Computed values

the reaction AlH(N(CH3)2)2* → Al(N(CH3)2)2* + H* on Al/Co-terminated CoAl(110) by harmonic transition-state theory on rev-vdW-DF2 (remark: this method missed its lab check on barriers) → 200 °C forward rate constant, log10(k/s⁻¹) 13.0, 300 °C forward rate constant, log10(k/s⁻¹) 13.1, 400 °C forward rate constant, log10(k/s⁻¹) 13.1, lg(k_rev/s⁻¹) at 300 °C, site-normalised, unit coverages 12.6, log10 of the reaction probability per gas-surface collision at 300 °C 0.0
the reaction CHCHCHCCCH* → CHCHCHCC* + CH* on Si-terminated hexagonal MoSi2(10-11) by harmonic transition-state theory on optB88-vdW//rev-vdW-DF2 (remark: the same calculation in rev-vdW-DF2 missed its lab check on barriers) → 200 °C forward rate constant, log10(k/s⁻¹) -2.1, 300 °C forward rate constant, log10(k/s⁻¹) 0.6, 400 °C forward rate constant, log10(k/s⁻¹) 2.5, lg(k_rev/s⁻¹) at 300 °C, site-normalised, unit coverages -1.5
decomposition of surface-bound WI3 to surface-bound WI2 and iodine adatom on W(110) by harmonic transition-state theory on RPBE//rev-vdW-DF2 (remark: a bond is so stretched that an adsorbate may be little more than its pieces) → 200 °C forward rate constant, log10(k/s⁻¹) 9.4, 300 °C forward rate constant, log10(k/s⁻¹) 9.9, 400 °C forward rate constant, log10(k/s⁻¹) 10.3, lg(k_rev/s⁻¹) at 300 °C, site-normalised, unit coverages 8.4
CH2C(CH)CH2* + O* → CH2C(C)CH2* + OH* step on the (0001) surface of Ru by harmonic transition-state theory on rev-vdW-DF2 (remark: this method missed its lab check on barriers) → log10 of the forward rate constant in site⁻¹ s⁻¹ at 200 °C and unit coverages -1.3, log10 of the forward rate constant in site⁻¹ s⁻¹ at 300 °C and unit coverages 1.3, log10 of the forward rate constant in site⁻¹ s⁻¹ at 400 °C and unit coverages 3.1, lg(k_rev/s⁻¹) at 300 °C, site-normalised, unit coverages 4.5